Computed values

## a shorted capacitor of polar (Pca21) ZrO2 (001) between Co-ended CoSi2(001) electrodes, 8 cation planes thick, fluorite-type CoSi2 strained to fit the film, abrupt single-domain model, polarization counted from cubic fluorite, polarized from bottom to top, with one O moved from the film's outermost layer into the electrode at the bottom interface, one per 53 Å², neutral cell, planes counted from the interface that the polarization points away from
r2SCAN+rVV10 results
remark: not checked against measurements
layer-resolved density of states at EF for cation layer 1: 0.050 per eV per cation
layer-resolved density of states at EF for cation layer 2: 0.0039 per eV per cation
layer-resolved density of states at EF for cation layer 3: 0.00035 per eV per cation
layer-resolved density of states at EF for cation layer 4: 2.2e-05 per eV per cation
layer-resolved density of states at EF for cation layer 5: 4.8e-05 per eV per cation
layer-resolved density of states at EF for cation layer 6: 0.00063 per eV per cation

## zinc-blende Si₀.₅Ge₀.₅, B_Ge–V_Si, an ordered alloy, charge +1, C3v symmetry, atom: the defect's B, with 3 Si as neighbours
r2SCAN results
maximum eigenvalue of the atom's 3×3 on-site Hessian block (all other atoms frozen): 15.2 eV/Å²
self-force constant along the middle principal axis with the rest of the lattice frozen: 15.2 eV/Å²
minimum principal value of the onsite force-constant tensor Φii (all other atoms clamped): 5.27 eV/Å²

## polar orthorhombic ZrO₂ (space group Pca2_1) with 12.5% of the cations replaced by Sc and 6.25% by Mo, stress-free, one quasi-random Zr26Sc4Mo2O64 cell, uniform polarization reversal through the tetragonal structure
r2SCAN+rVV10 results
average anion displacement relative to the cations: 0.528 Å
path-averaged dynamical charge of the anion: -1.95 e

## orthorhombic N₂OSi₂ [Cmc2₁, No. 36], point defect Ni_Si, charge 0, spin 2, about C1 symmetry, nucleus: N with 2 Si at 1.75 to 1.76 Å and 1 Ni at 1.90 Å, 1.9 Å from the atom with the most spin
HSE06 results
¹⁴N A-tensor eigenvalue of smallest magnitude: 4.57 MHz
¹⁴N principal hyperfine coupling constant (middle by magnitude): 9.97 MHz
largest-magnitude principal component of the nitrogen-14 hyperfine interaction: 31.0 MHz
core-polarization contribution to the ¹⁴N isotropic hyperfine coupling constant: -10.1 MHz

## amorphous 2:3:1 indium-gallium-zinc oxide, O atom (neighbours Ga at 1.94 Å (which has 5 O), Ga at 1.95 Å (5 O), Ga at 2.15 Å (5 O), In at 2.18 Å (5 O); 2.49 Å from the defect) at an O vacancy (charge 0; the missing O was bonded to 1 In and 2 Ga; nearest metals Ga at 1.5 Å, Ga at 1.5 Å, In at 2.3 Å, Ga at 2.7 Å and Ga at 3.5 Å), 1 eV broadening, energy scale calibrated to ZnO's measured peak
LAK with a full core hole on r2SCAN geometries results
remark: such values missed their lab check; a learned potential made the glass
oxygen K-edge photoabsorption onset (defined by σ reaching 0.25 Mb): 532.25 eV
O K-edge XAS centroid (528–548 eV): 538.88 eV
location of the 1st of 2 maxima in the O K-edge absorption cross-section: 535.0 eV
energy position of oxygen K-edge XANES peak 2 of 2: 540.8 eV

## gas-phase dissociative electron attachment e⁻ + SiMe3(NEtMe) → SiMe2(NEtMe)⁻ + CH3
CCSD(T)//ωB97X-D3(BJ) results
remark: not checked against measurements
thermochemical reaction threshold ΔE(0 K): 2.94 eV

## aqueous oxidation of the Si-B bond of SiH2(OH)-BH3⁻ (a cluster model of boron-doped silicon) by ClO⁻, 3 further explicit waters, etchant at 1 mol/L, one-step oxidation
DLPNO-CCSD(T)/CBS//B3LYP-D4 plus ωB97M-V/SMD solvation results
remark: this method missed its lab check; the change with temperature is unreliable; continuum solvation is poor at so high a charge; only the oxidant's O transfer was searched, and its Cl transfer may be much faster
log10 of the reaction rate per bond in 1/s from the Eyring equation at 80 °C with 1 M etchant: -0.5

## Si(111) surface with each outermost Si atom capped by one F atom, surface Si atom (bonded to F and 3 Si, and to N of the adsorbate; 1.3 Å below the adsorbate-free surface's top heavy atom) beside intact adsorbed pyridine, coverage 0.87 per nm²
r2SCAN ΔSCF on r2SCAN+rVV10 geometries results
remark: an idealized termination
Si 2p3/2 binding energy (referenced to the vacuum level of the adsorbate-free surface, calibrated to one measured line): 107.33 eV
Si 2p3/2 binding energy shift relative to the substrate peak: 1.34 eV
Si 2p3/2 initial-state shift vs. the substrate line: 1.01 eV
relaxation contribution to the Si 2p3/2 chemical shift with respect to the substrate peak: 0.33 eV

## alpha-Ge, Bi_Ge–C_Ge, at the measured lattice, charge 0, C3v symmetry, local vibrational mode: the highest of 2, 2-fold degenerate
r2SCAN results
remark: the cell may be too small
kinetic energy distribution (KED) fraction for the C atom in the defect: 0.93
kinetic energy fraction of the mode localised on the largest contributor of the 3 Ge neighbours at 2.05 Å from the defect C: 0.02
2nd highest kinetic energy distribution (KED) fraction among the 3 germanium atoms 2.05 Å from the defect's carbon: 0.02
3rd highest kinetic energy distribution (KED) fraction among the 3 germanium atoms 2.05 Å from the defect's carbon: 0.02

## interstitial H in amorphous SnO2, charge -1, with H bonded to Sn at 1.75 Å, and 2.31 Å from the nearest O
r2SCAN results
remark: a learned potential made the glass; this method's wavenumbers just missed their lab check
harmonic ν_max of H: 1675 1/cm
Bader charge of the hydrogen atom: -0.34 e

## perovskite SrHfO₃ with 1 Sr replaced by Zn in a supercell of 8 formula units, stress-free, space group Pm, pseudocubic axes a ≤ b ≤ c, single domain at 0 K and fixed strain
r2SCAN+rVV10 with PBEsol's Born charges and ε∞ results
remark: not checked against measurements
effective k value along c over ±1 MV/cm: 24.8
polarization change ΔP along c under an applied field of 1 MV/cm: 2.11 μC cm⁻²
dielectric energy density at an applied field of 1 MV/cm in the c direction: 1.05 J/cm³

## the aqueous cleavage of the Si-O bond of Si(OH)2F-OSiH3 (a cluster model of SiO2) by F⁻, 1 further explicit water, etchant at 1 mol/L, associative path
LC-ωPBE-D3(BJ)/SMD//B3LYP-D4 results
remark: this method missed its lab check; with so few waters the barrier may be far off
maximum Gibbs energy rise from the reactants or any minimum to a later transition state at 25 °C: 67.5 kJ/mol
log10 of the reaction rate per bond in 1/s from the Eyring equation at 25 °C with 1 M etchant: 1.0

## gas-phase dissociation PMe2(OiPr) → PMe2 + OiPr
CCSD(T)//ωB97X-D3(BJ) results
remark: not checked against measurements
bond dissociation energy at 0 K: 3.74 eV

## the reaction Al(CH3CH(CH2)CH3)2I* → Al(CH3CH(CH2)CH3)2* + I* on Al-terminated D023-ZrAl3(110)
RPBE//rev-vdW-DF2 results
activation energy from the adsorbed reactant: 0.07 eV
saddle-point energy with respect to the gaseous reactant: -0.18 eV

## a Ga vacancy near the interface of HfO2 on GaN(0001), 6.1 Å into the GaN from interface 1, the Ga face, (0001), of GaN against HfO2, at a site bonded to 4 N, Fermi level at the VBM of GaN, against α-Ga
HISS results
remark: one site in one model; not converged with the cell's size; a hybrid's energy for a metal is a doubtful reference; not checked against measurements
formation energy of the defect with charge q = -3: 14.16 eV

## amorphous 1:4:1 indium-gallium-zinc oxide, O atom (bonded to 3 Ga; to 3 Ga and 1 Zn without the defect; 2.40 Å from the defect) at an O vacancy (charge +2; the missing O was bonded to 3 Ga; nearest metals Ga at 1.6 Å, Ga at 2.3 Å, Ga at 3.0 Å, Ga at 3.2 Å and Ga at 3.3 Å)
r2SCAN results
remark: such values missed their lab check; a learned potential made the glass; includes a lasting rearrangement of the glass
NQCC C_Q for ¹⁷O: 5.95 MHz
ηQ: 0.46

## interstitial O near the interface of SiO₂ on the polar faces of 4H-SiC, 3.1 Å into the amorphous SiO2 from interface 1, the Si face, (0001), of 4H-SiC against SiO2, bonded to 1 O + 1 Si at charge 0, bonded to 2 Si at charge -2
r2SCAN results
remark: one site in one model; shallow levels aren't counted
stable charge state in the p-type limit (EF at the top of the 4H-SiC valence band): 0.00 e
q at EF = E_CBM (4H-SiC): -2 e

## bare Pt(111), ordered monolayer of the carboxylic acid C3H6O2 (R-COOH → RCOO* + ½ H2, R = ethyl), 4.28 molecules per nm², 2 per cell
BEEF-vdW on rev-vdW-DF2 geometries results
remark: this kind of calculation missed its lab check; such changes were mostly too negative
coating-induced work function change: -1.84 eV

## monoclinic HfO₂ [P2₁/c, No. 14], point defect As_Hf, charge +1, no free-carrier scattering, 1e20 defects/cm³
PBEsol (partly with r2SCAN force constants) + T-matrix and Boltzmann transport results
remark: the same calculation in r2SCAN missed its lab check on dopants that give free carriers; the host's anharmonic force constants fit less well than usual
⟨τph-def⁻¹⟩ at 1.5 THz (mass difference only): 0.39 ns⁻¹
⟨τph-def⁻¹⟩ at 2 THz (mass difference only): 1.3 ns⁻¹
⟨τph-def⁻¹⟩ at 3 THz (mass difference only): 7.9 ns⁻¹
⟨τph-def⁻¹⟩ at 4 THz (mass difference only): 30 ns⁻¹
⟨τph-def⁻¹⟩ at 6 THz (mass difference only): 45 ns⁻¹
⟨τph-def⁻¹⟩ at 8 THz (mass difference only): 50 ns⁻¹

## elementary step Si₃H₈(ads) + Cl(ads) → SiH₃SiH₂SiH₂(ads) + HCl(ads) on Si-terminated Mo₃Si(110) at a precoverage of 8.9 Cl nm⁻², 1.35 nm² cell
rev-vdW-DF2 results
remark: this method missed its lab check on clean surfaces' barriers; the layer rearranges into a higher form than its reference, and a lower one may exist; the barrier may be too high, as the path starts above the reactants' lowest state
reaction barrier referenced to the separately adsorbed reactants: 3.29 eV

## the reaction AlH2(CH3)* → AlH2* + CH3* on Al/Ru-terminated RuAl(110)
rev-vdW-DF2 results
remark: this method missed its lab check; the barrier may be far too high, as the path may not begin at the reactant's lowest pose; no saddle, as the path falls straight to the products
E_max of the proposed path vs. gas-phase reactant: -2.72 eV

## otherwise clean GaN(101̄0) surface, reaction NH3(g) + Cl* → NH2* + HCl(g) (exchange with a surface group; the molecule's H atom bonds to the surface group's Cl atom, and the rest of the molecule stays on the surface) at a surface Ga atom, a neighbouring N bears H, 1.32 nm² cell
r2SCAN+rVV10 results
difference in zero-point energy between the transition state and the adsorbed state: -0.17 eV
ZPE(TS) − ZPE(separated reactants): -0.04 eV
zero-point energy correction to the adsorption energy before reaction: 0.13 eV
ZPE correction to the reaction energy, separated reactants → separated products: -0.11 eV

## clean hexagonal 4H-SiC(112̄0), Cl atom (in Cl3Si; bonded to Si; one of 2 alike) of reacted SiCl4 (split into Cl3Si (on C and Si) and Cl (on Si)), coverage 0.93 per nm²
r2SCAN ΔSCF on r2SCAN+rVV10 geometries results
remark: not checked against measurements; other products may be lower
Cl 2p3/2 XPS chemical shift referenced to the Cl atom bonded to Si in the free SiCl₄ molecule: -1.06 eV
initial-state term of ΔEB(Cl 2p3/2) relative to Cl attached to Si in SiCl₄ gas: 0.48 eV
final-state term of ΔBE(Cl 2p3/2) vs. gas-phase SiCl₄ (reference Cl bonded to Si): -1.54 eV

## initially bare TiN(100), then modified (N replaced by O: 2.8 per nm²), recoil ejection of TiO2 from the surface, kick along the outward normal to the group TiO2 as a whole with ligands that it shared with its neighbours, which has 3 Ti-N and 8 O-Ti bonds to the surface and whose Ti lies 0.22 Å below the highest atom, 0.71 nm² cell at 0 K, one trajectory after a recoil of 16.18 eV
r2SCAN molecular dynamics results
maximum attractive force on the departing TiO₂: 6.26 eV/Å
distance risen by the TiO₂ when the restoring force peaks: 1.54 Å
emission angle θ with respect to the surface normal as the TiO₂ comes clear: 24 degrees
E∥ of TiO₂ as it clears the surface: 0.13 eV
kinetic energy of TiO₂ in its center-of-mass frame as it clears the surface: 2.99 eV
instantaneous kinetic energy of the substrate atoms as the TiO₂ breaks clear: 1.17 eV